AuCu2GeTe4 in I-42m, tetragonal, +2% biaxial strain in the (001) plane
functional: r2SCAN
lattice constant a: 6.180 Å
lattice constant c: 11.62 Å
density: 6.791 g/cm³
mean distance to the nearest neighbour: 2.595 Å
shortest distance from Te to its first shell of neighbours: 2.565 Å
longest distance from Te to its first shell of neighbours: 2.719 Å